reaction Ru(tmm)(CO)3* → Ru(CH2C(CH)CH2)(CO)3* + H* on Ru(0001), tmm: trimethylenemethane; rev-vdW-DF2 (remark: this method missed its lab check); energy barrier for the surface reaction from the adsorbed initial state 0.36 eV; ETS relative to the gas-phase reactant -3.04 eV
CH₂OH* -> HCHO* + H* on δ-Ni₂Si(100) with Ni termination, in the b < a < c setting; r²SCAN+rVV10//rev-vdW-DF2 (remark: the same calculation in rev-vdW-DF2 missed its lab check); energy barrier for the surface reaction from the adsorbed initial state 0.84 eV
the reaction Mo(C2H5)F4* → Mo(C2H4)F4* + H* on Mo(110); rev-vdW-DF2 (remark: this method missed its lab check); energy barrier for the surface reaction from the adsorbed initial state 0.51 eV
reaction Sc(acac)2* → Sc(CH3C(O)CHC(CH2)O)(acac)* + H* on Al/Sc-terminated Al3Sc(111), acac: acetylacetonate; optB88-vdW//rev-vdW-DF2 (remark: the same calculation in rev-vdW-DF2 missed its lab check); energy barrier for the surface reaction from the adsorbed initial state 0.60 eV
loss of one H atom from adsorbed CH₃C(CH₃)N to the Co(0001) surface, leaving CH₃C(CH₂)N* and H*; r²SCAN+rVV10//rev-vdW-DF2 (remark: the same calculation in rev-vdW-DF2 missed its lab check); energy barrier for the surface reaction from the adsorbed initial state 1.01 eV
reaction CF3C(O)2CHC(CF3)O* → hfac* + O* on Rh(111), hfac: hexafluoroacetylacetonate; optB88-vdW//rev-vdW-DF2 (remark: the same calculation in rev-vdW-DF2 missed its lab check); energy barrier for the surface reaction from the adsorbed initial state 0.29 eV
surface reaction C5H5* → cyclo[CCHCHCHCH]* + H* on NiSi₂(111) (Si termination); RPBE//rev-vdW-DF2; energy barrier for the surface reaction from the adsorbed initial state 1.50 eV
F atom transfer from adsorbed SiFI₂ to the Si-terminated (112) surface of tetragonal MoSi₂, leaving SiI₂*; optB88-vdW//rev-vdW-DF2 (remark: the same calculation in rev-vdW-DF2 missed its lab check; only an estimate, as no saddle converged); energy barrier for the surface reaction from the adsorbed initial state 0.47 eV
Ti(CH₃CH(CH₂)CH₃)Cl₃* → TiCl₃* + CH₃CH(CH₂)CH₃* on the Al-terminated γ-TiAl(110) surface; optB88-vdW//rev-vdW-DF2 (remark: the same calculation in rev-vdW-DF2 missed its lab check); energy barrier for the surface reaction from the adsorbed initial state 0.63 eV
cyclo[CH₂CH₂CH₂CH₂CH₂]* + * → cyclo[CH₂CH₂CH₂CH₂CH]* + H* on CoSi(100) (Co/Si-terminated); rev-vdW-DF2 (remark: this method missed its lab check); energy barrier for the surface reaction from the adsorbed initial state 0.70 eV; ETS relative to the gas-phase reactant 0.07 eV
the reaction SiHF* → SiF* + H* on Si-terminated C49-TiSi2(021) (axes a < c < b); rev-vdW-DF2 (remark: this method missed its lab check); energy barrier for the surface reaction from the adsorbed initial state 0.23 eV
the reaction Ir(CH2CHCH2)2* → Ir(CH2CHCH2)(CH2CCH2)* + H* on Ir(211); RPBE//rev-vdW-DF2; energy barrier for the surface reaction from the adsorbed initial state 0.58 eV
scission of surface-bound Al(C₂H₅)₃ into surface-bound Al(C₂H₅)₂ and C₂H₅ on the Al/Rh termination of RhAl(110); rev-vdW-DF2 (remark: this method missed its lab check); energy barrier for the surface reaction from the adsorbed initial state 0.24 eV; ETS relative to the gas-phase reactant -1.50 eV
I atom transfer from adsorbed SiHI₃ to the Si-terminated NbSi₂(10-12) surface, leaving SiHI₂*; rev-vdW-DF2 (remark: this method missed its lab check; an adsorbate has partly split; the barrier may be too low, as DFT didn't follow the whole path); energy barrier for the surface reaction from the adsorbed initial state 0.06 eV